DFT results

crystal & space group & system & method & ΔE vs. the undeformed cell [meV atom⁻¹] & average of the two in-plane principal stresses (tension taken as positive) [GPa] \\
\hline
Fe2CoPt5Ni2 & P4mm & biaxial ε∥ = -1%, (100) plane & EAM (force field) & 2.143 & -2.689 \\